First-principles data

crystal, symmetry, functional, states at the Fermi level [per eV per atom]
FeNiSi, Pnma, DFT (r2SCAN), 0.33
Ca₂Rh₃PtSb₄, "P-4m2, No. 115", DFT (r2SCAN), 0.51
Sc₄Ru₂Cu, "R-3m, No. 166", DFT (r2SCAN), 0.68
Zr2Cu, I4/mcm, DFT (r2SCAN), 1.29
CoAuSb₂, "P-3m1, No. 164", DFT (r2SCAN), 0.51
Ba₃Au₄P₂, "C2/m, No. 12", r2SCAN+rVV10, 0.19
ordered Ta₀.₅Nb₀.₅WS₄, "Pmm2, No. 25", r2SCAN+rVV10, 0.37
Ca₂Cu₃, "Cmce, No. 64", DFT (r2SCAN), 0.48